Computed values

| compound | symmetry | case | theory | remark | result |
|---|---|---|---|---|---|
| H interstitial in amorphous InGaZnO4 | - | 168-atom model no. 8 | HSE06 + transition-state theory with r2SCAN prefactors | a learned potential made the glass; the activation energy is too high, to judge by measurements; corrected for the glass's own relaxation | log10 D (cm²/s) at 100 °C, q = +1 -18.9; log10 D (cm²/s) at 200 °C, q = +1 -15.3 |
| amorphous ternary oxide containing indium and gallium in a mole ratio of 3 to 1 | - | O atom (neighbours Ga at 1.93 Å (which has 4 O), In at 2.20 Å (5 O), In at 2.37 Å (5 O), In at 2.42 Å (6 O); 3.18 Å from the defect) at an O vacancy (charge 0; the missing O was bonded to 2 In and 2 Ga; nearest metals Ga at 1.7 Å, In at 2.3 Å, Ga at 2.4 Å, In at 2.5 Å and Ga at 3.5 Å) | HSE06 ΔSCF on r2SCAN geometries | not checked against measurements; a learned potential made the glass; the structure isn't a minimum in HSE06; it may ionize in a larger cell | O 1s binding energy relative to the average for oxygen in the defect-free film 0.61 eV |
| HI adsorbed on the (111) face of rhodium with an existing adlayer of 1.9 acac/nm² | - | 1.57 nm² cell, acac: acetylacetonate | rev-vdW-DF2 | - | sum of net atomic Bader charges over the adsorbate 0.14 e; ΔΦ (after minus before adsorption) -0.16 eV; ω_max of the adsorbate (harmonic) 1914 cm-1 |
| Al(C2H5)3 adsorbed on the Al/Ni-terminated (110) surface of NiAl precovered with 3.0 Me-amd per nm² | - | 1.64 nm² cell, Me-amd: N,N'-dimethylacetamidinate | r2SCAN+rVV10//rev-vdW-DF2 | the same calculation in rev-vdW-DF2 missed its lab check on clean surfaces | binding energy to the surface (negative if bound) -0.61 eV |
| RhAl (rhodium aluminide) | Pm-3m, no. 221 | vacancy-assisted vanadium migration, Al sublattice, paired with V_Al, rich limits at the elemental references or the onset of spontaneous vacancy formation, other compounds not considered | PBEsol on r2SCAN geometries | the same calculation in r2SCAN missed its lab check; diffusion in real samples may be far faster | Ea for diffusion, equilibrium cv, Rh-rich 2.88 eV; Ea for diffusion, equilibrium cv, Al-rich 4.82 eV |
| fully OH-capped 4H-SiC(0001) surface, one OH per topmost Si | - | ordered monolayer of the aminosilane C16H34F3NSi (O-H* + R-SiMe2(NMe2) → O-SiMe2R* + HNMe2, R = 12,12,12-trifluorododecyl), 2.04 molecules/nm², 1 per cell | r2SCAN+rVV10 on rev-vdW-DF2 geometries | this kind of calculation missed its lab check; on the hexagonally stacked one of this polytype's two terraces; such changes were mostly too negative; the uncoated slab has two close forms, which differ in work function; the reference surface relaxed to a lower form | surface-dipole contribution to the work function change on coating (vacuum-level step, no band bending) 0.68 eV |
| unsupported ultrathin film of alpha-phase Al2O3 (corundum, R-3c) consisting of 7 cation layers parallel to (0001) | - | indexed on a 4.8 × 4.8 × 13.0 Å cell, 2×2 cell, bare, 2 Mg for Al and 1 O vacancy per 78 Å² cell, dopants in the outermost cation layer | PBEsol on r2SCAN+rVV10 geometries | not checked against measurements | solution energy (taking up rock-salt MgO and giving off corundum) 1.023 eV per Mg; E_vac offset change vs. undoped film (dopant-side face − far face) -1.15 eV |
| reaction [Co(C2HO4)(H2O)5]²⁺ ⇌ [Co(C2O4)(H2O)4]⁺ + H2O + H⁺ in aqueous solution | - | ligand, in any protonation state: oxalate | r2SCAN-D4/SMD//B3LYP-D4 with no outer waters and a literature proton hydration energy | the same calculation in ωB97M-V/SMD missed its lab check; the method's mean absolute error on like measurements is 4.0 log units | acid ionization constant (pK_a) at 25 °C -12.0 |